Relaxed structures from a DFT study of the reaction Ta(NMe2)5 → Ta(NMe2)4* + NMe2* (dissociative adsorption) on bare monoclinic HfO2(-111)

They can include metastable forms and reference structures, such as a clean host or a free molecule. Learned potentials proposed many of the starting structures, and made any amorphous part.

A slab (C10H30Hf36N5O72Ta), relaxed in r2SCAN+rVV10 with the first 36 atoms held:
154
Lattice="11.8704 0 0 -4.9449 11.0328 0 0 0 27.5" pbc="T T F"
O 7.925 3.174 6
O 2.319 6.852 6
O -3.286 10.529 6
O 10.59 0.415 6.448
O 4.985 4.093 6.448
O -0.62 7.771 6.448
O 4.385 0.5 6.553
O -1.22 4.177 6.553
O 5.045 7.855 6.553
O 8.164 0.628 6.949
Hf 9.442 2.306 6.904
O 2.559 4.306 6.949
Hf 3.837 5.984 6.904
O -3.046 7.983 6.949
Hf -1.768 9.662 6.904
O 1.771 1.988 7.136
O 8.036 5.665 7.136
O 2.431 9.343 7.136
Hf 3.791 2.556 7.16
Hf -1.815 6.234 7.16
Hf 4.451 9.911 7.16
Hf 6.25 0.095 7.445
Hf 0.579 0.316 7.425
Hf 0.645 3.773 7.445
Hf 6.844 3.994 7.425
Hf 6.91 7.45 7.445
Hf 1.239 7.671 7.425
O 5.826 2.099 7.943
O 0.221 5.776 7.943
O 6.486 9.454 7.943
O -0.571 2.208 8.154
O 5.695 5.886 8.154
O 0.089 9.564 8.154
O 8.513 3.061 8.492
O 2.908 6.738 8.492
O -2.697 10.416 8.492
O 3.73 2.89 9.119
O -1.876 6.567 9.135
O 4.389 10.234 9.125
O 6.623 0.155 9.492
O 1.033 3.878 9.498
O 7.303 7.522 9.508
O 0.223 0.256 9.735
O 6.493 3.947 9.715
O 0.891 7.623 9.724
Hf 5.5 2.007 10.034
Hf -0.13 5.703 10.015
Hf 6.154 9.382 10.048
O -1.391 4.1 10.203
O 4.897 7.772 10.226
O 4.214 0.42 10.251
Hf -0.277 2.245 10.26
Hf 5.993 5.9 10.265
Hf 0.351 9.594 10.296
Hf 8.527 3.501 10.514
Hf 2.952 7.221 10.476
O -1.586 9.012 10.545
Hf -2.692 10.862 10.502
O 9.667 1.665 10.571
O 4.036 5.376 10.579
Hf 8.361 0.119 10.722
Hf 2.772 3.767 10.722
Hf -2.862 7.445 10.785
O 1.772 1.83 11.026
O 8.045 5.485 11.061
O 2.413 9.182 11.052
O 7.222 1.924 11.234
O 1.646 5.657 11.289
O -4.001 9.267 11.324
O 4.523 2.947 11.575
O -1.099 6.541 11.618
O 5.132 10.219 11.618
O -0.218 2.771 12.25
O 6.015 6.254 12.316
O 0.385 9.953 12.343
O -2.391 10.912 12.618
O 8.79 3.516 12.667
O 3.302 7.396 12.729
O 8.004 0.006 12.779
O 2.441 3.689 12.801
O -3.243 7.309 12.875
Hf 2.062 9.13 13.217
Hf 1.405 1.781 13.294
Hf 7.764 5.356 13.313
Hf 2.051 5.701 13.327
O 0.188 0.109 13.482
O 5.57 1.35 13.533
Hf 7.554 1.923 13.524
Hf 4.482 3.167 13.539
Hf -3.584 9.364 13.499
Hf -1.08 6.835 13.56
Hf 5.127 10.639 13.57
O 6.475 3.724 13.694
O 0.937 7.467 13.664
Hf -1.169 3.448 13.844
O 0.181 5.116 13.834
O -1.491 8.791 13.835
Hf 5.195 6.978 13.914
O 6.212 8.813 13.914
Hf -0.74 10.792 13.913
O 9.621 1.554 14.091
O 3.901 5.252 14.208
O 3.25 1.711 14.282
O -2.275 5.3 14.326
O 3.663 9.537 14.674
O 0.335 2.561 14.758
O 6.705 6.183 14.813
O 1.023 10.031 14.92
N -2.618 10.275 15.423
H -3.456 8.229 15.475
N 7.303 1.496 15.764
H 5.176 1.424 15.914
H 5.617 9.76 16.049
H 2.257 1.247 16.104
H 5.866 3.052 16.063
H 8.278 3.371 16.122
C -2.838 8.964 16.059
C 1.811 0.285 16.331
H 0.733 0.415 16.257
H 9.312 1.935 16.323
C 6.024 1.983 16.299
H 1.389 6.272 16.296
H -1.911 8.423 16.274
Ta 2.459 10.027 16.288
H 3.779 6.321 16.362
H 4.627 7.903 16.388
H 10.746 0.455 16.475
C 8.308 2.32 16.468
N 2.539 8.022 16.609
H 0.473 7.723 16.732
C 3.791 7.327 16.807
C 5.482 10.5 16.842
H -0.585 10.785 16.845
C 1.404 7.183 16.917
H -3.411 9.069 16.983
N 4.124 10.53 17.341
H 2.056 0.043 17.372
H 6 1.902 17.392
H 8.099 2.363 17.542
H 6.185 10.224 17.64
N 1.168 10.162 17.832
C -0.231 10.53 17.841
H 4.038 7.197 17.873
H 1.406 6.843 17.963
H -0.844 9.691 18.201
H 4.515 0.351 18.503
C 9.086 0.167 18.636
H 9.686 1.085 18.594
H 8.084 0.438 18.959
H 2.518 9.146 19.101
C 1.507 9.551 19.111
H 0.81 8.736 19.342
H 4.596 10.553 19.401
H 1.436 10.281 19.929

A slab (C10H30Hf36N5O72Ta), relaxed in r2SCAN+rVV10 with the first 36 atoms held:
154
Lattice="11.8704 0 0 -4.9449 11.0328 0 0 0 27.5" pbc="T T F"
O 7.924 3.174 6
O 2.319 6.852 6
O -3.286 10.529 6
O 10.59 0.416 6.448
O 4.985 4.093 6.448
O -0.62 7.771 6.448
O 4.385 0.5 6.553
O -1.22 4.177 6.553
O 5.045 7.855 6.553
O 8.164 0.628 6.949
Hf 9.442 2.306 6.904
O 2.559 4.306 6.949
Hf 3.837 5.984 6.904
O -3.046 7.983 6.949
Hf -1.768 9.662 6.904
O 1.771 1.988 7.136
O 8.036 5.665 7.136
O 2.431 9.343 7.136
Hf 3.79 2.556 7.16
Hf -1.815 6.234 7.16
Hf 4.451 9.911 7.16
Hf 6.25 0.095 7.445
Hf 0.579 0.316 7.425
Hf 0.645 3.773 7.445
Hf 6.844 3.994 7.425
Hf 6.91 7.45 7.445
Hf 1.239 7.671 7.425
O 5.826 2.098 7.943
O 0.221 5.776 7.943
O 6.486 9.454 7.943
O -0.571 2.208 8.154
O 5.695 5.886 8.154
O 0.09 9.564 8.154
O 8.513 3.06 8.492
O 2.908 6.738 8.492
O -2.697 10.416 8.492
O 3.745 2.873 9.124
O -1.871 6.598 9.126
O 4.384 10.254 9.138
O 6.641 0.173 9.51
O 1.031 3.843 9.49
O 7.304 7.54 9.507
O 0.232 0.257 9.735
O 6.501 3.94 9.737
O 0.892 7.648 9.731
Hf 5.512 2.01 10.026
Hf -0.135 5.715 10.035
Hf 6.116 9.396 10.08
O 4.212 0.436 10.23
O -1.393 4.11 10.165
O 4.87 7.776 10.171
Hf -0.286 2.232 10.254
Hf 5.99 5.929 10.259
Hf 0.377 9.623 10.314
Hf 8.545 3.542 10.488
Hf 2.934 7.214 10.468
Hf -2.674 10.876 10.495
O 9.645 1.684 10.571
O 4.044 5.35 10.561
O -1.561 9.039 10.602
Hf 2.772 3.763 10.699
Hf 8.44 0.062 10.808
Hf -2.823 7.433 10.763
O 1.771 1.821 11.049
O 8.03 5.531 11.052
O 2.414 9.195 11.089
O 1.626 5.611 11.216
O 7.23 1.899 11.297
O -3.985 9.278 11.318
O 4.539 2.902 11.62
O -1.122 6.529 11.629
O 5.142 10.207 11.666
O -0.276 2.723 12.248
O 6.014 6.412 12.266
O 0.421 10.12 12.362
O 8.813 3.587 12.583
O 3.23 7.243 12.576
O -2.356 10.898 12.681
O 2.418 3.734 12.76
O -3.131 7.388 12.895
O 3.077 11.03 12.957
Hf 2.105 9.086 13.233
Hf 1.356 1.808 13.284
Hf 7.61 2.02 13.328
Hf 7.68 5.468 13.316
Hf 1.991 5.69 13.265
O 0.849 7.491 13.369
Hf -3.659 9.367 13.364
O 0.21 0.129 13.561
Hf 4.47 3.32 13.555
O 6.49 3.804 13.612
O 0.084 5.125 13.693
Hf -1.109 6.846 13.677
Hf -1.229 3.481 13.826
O 6.341 8.817 13.847
O 5.712 1.482 13.935
Hf 5.068 7.152 13.85
Hf -0.625 11.021 13.885
Hf 5.103 10.601 13.971
O 9.447 1.723 14.244
O 3.252 1.823 14.165
O 3.874 5.288 14.191
O -2.356 5.308 14.32
O 3.841 8.912 14.324
O -1.722 8.957 14.438
O 0.323 2.64 14.742
O 6.589 6.267 14.762
O 0.801 9.689 14.96
H 1.857 7.379 15.604
H 1.471 5.609 15.678
H -3.171 7.342 15.757
N -0.204 6.898 15.924
N 5.345 10.568 16.037
H -3.238 10.794 15.972
C 1.226 6.618 16.067
N 3.808 0.071 16.154
H 2.192 1.447 16.182
H 5.593 8.475 16.229
H 7.741 8.75 16.248
Ta -0.543 9.028 16.261
H 10.593 1.587 16.358
C 2.421 0.42 16.476
H 4.403 2.065 16.527
H -0.573 4.885 16.457
H 5.721 0.882 16.558
C -3.423 7.981 16.599
H -1.954 5.962 16.703
C 4.678 1.043 16.822
C -0.875 5.894 16.772
C 5.284 9.347 16.812
C 10.455 0.67 16.923
H 2.194 10.214 16.958
H 1.516 6.58 17.125
N -2.26 8.581 17.227
H 4.28 9.136 17.199
H 7.889 7.353 17.304
H 2.235 0.333 17.55
H 11.341 0.549 17.569
H 9.589 0.797 17.597
H 5.963 9.391 17.677
H -0.576 6.006 17.821
H 4.574 0.973 17.913
N 0.624 9.131 17.866
C 1.88 9.868 17.942
H 2.663 9.219 18.346
H -3.573 9.62 18.512
C -2.633 9.057 18.552
H 1.792 10.731 18.615
H -1.869 9.709 18.975
H -0.496 7.814 19.076
C 0.405 8.419 19.117
H -2.792 8.214 19.239
H 1.255 7.758 19.327
H 0.321 9.118 19.959
